With HISS, we obtain for N_O in monoclinic hafnium dioxide (O site with Hf coordination number 3 and average bond distance 2.08 Å, supercell moment 1 μB for charge 0, 0 μB for charge -1, metastable atomic arrangement for charge -1) (remark: one charge is never the lowest (negative U); this method missed its lab check) an acceptor ionization energy (0/-1) of 2.86 eV and a (0/-1) CTL below the CBM of 3.71 eV.